Formula & Space group & System & measured & Theory & Remark & E$_{surf}$ [J m-2] \\
\hline
α-titanium & P6$_{3}$/mmc & (0001) facet, t$_{film}$ = 18.6 Å & Ti (P63/mmc): mean surface energy = 1.7 J/m² & r2SCAN & doubtful: it includes the strain energy of another functional's geometry & 2.21 \\
Mg$_{5}$Ge & R32 & (10$\bar{1}$0) facet, t$_{film}$ = 9.4 Å & - & PBEsol & doubtful: it includes the strain energy of another functional's geometry & 0.64 \\
ReTe2 & Pa-3 & (110) surface, 6.9 Å film & - & PET-MAD-S 1.6 (machine-learned potential) & - & 1.22 \\
CuGaSeTe & Cc & (010) facet, t$_{film}$ = 8.3 Å & - & MACE-MPA-0 (machine-learned potential) & - & 0.31 \\
Ni$_{3}$Sn$_{4}$ & C2/m & (001) facet, t$_{film}$ = 5.1 Å & - & PW91 & doubtful: it includes the strain energy of another functional's geometry & 0.98 \\
zinc-blende gallium antimonide & - & (110) facet, t$_{film}$ = 17.6 Å & - & PET-OMat-S (machine-learned potential) & - & 0.44 \\
TiAuCu2 & P4/mmm & (110) surface, 6.7 Å film & - & PBEsol & - & 1.51 \\
FePtSi2 & P21 & (001) surface, 4.7 Å film & - & PET-OMat-S (machine-learned potential) & - & 0.94 \\
galena (PbS) & Fm-3m & (001) surface, 12.0 Å film & - & PET-OMat-S (machine-learned potential) & - & 0.13 \\
FeAlF$_{5}$ & Immm & (100) facet, t$_{film}$ = 7.2 Å & - & RPBE & doubtful: it includes the strain energy of another functional's geometry & 0.58 \\
IrCoGeSi & P21 & (001) surface, 9.4 Å film & - & PET-OMat-S (machine-learned potential) & - & 1.68 \\
ordered Cd$_{0.5}$Zn$_{0.5}$Se & R3m & (11$\bar{2}$0) facet, t$_{film}$ = 16.8 Å & - & PBE & - & 0.24 \\
beta-tin-type indium antimonide & I$\bar{4}$m2 & (100) facet, t$_{film}$ = 8.7 Å & - & PBEsol & - & 0.43 \\
RhCoAs & Pnma & (010) facet, t$_{film}$ = 3.8 Å & - & PBE & - & 1.41 \\
ilmenite-type ZnTiO3 & R-3 & (10-11) surface, 8.4 Å film & - & r2SCAN & doubtful: it includes the strain energy of another functional's geometry & 1.31 \\
molybdenum diphosphide & C2/m & (100) facet, t$_{film}$ = 11.2 Å & - & SevenNet-l3i5 (machine-learned potential) & - & 1.36 \\
W$_{2}$Mo & P$\bar{3}$m1 & (10$\bar{1}$0) facet, t$_{film}$ = 7.7 Å & - & PBE & doubtful: it includes the strain energy of another functional's geometry & 3.58 \\
double perovskite Ba$_{2}$ZnMoO$_{6}$ & - & (110) facet, t$_{film}$ = 8.7 Å & - & r2SCAN & doubtful: it includes the strain energy of another functional's geometry & 0.92 \\
Hf4CN & Cmmm & (100) surface, 3.8 Å film & - & PBEsol & - & 2.57 \\
LiBGeO$_{4}$ & I$\bar{4}$ & (100) facet, t$_{film}$ = 9.1 Å & - & LDA & doubtful: it includes the strain energy of another functional's geometry & 1.56 \\
AgCu & P4/nmm & (110) surface, 4.0 Å film & - & r2SCAN & - & 1.24 \\
MnP-type palladium monogermanide & - & (010) facet, t$_{film}$ = 8.9 Å & - & CHGNet 0.3.0 (machine-learned potential) & - & 0.61 \\
ordered Ga$_{0.8}$Al$_{0.2}$P & Imm2 & (100) facet, t$_{film}$ = 5.8 Å & - & PET-MAD-S 1.6 (machine-learned potential) & - & 0.96 \\
Cs$_{2}$TiBrICl$_{4}$ & I4mm & (100) facet, t$_{film}$ = 3.7 Å & - & LDA & - & 0.18 \\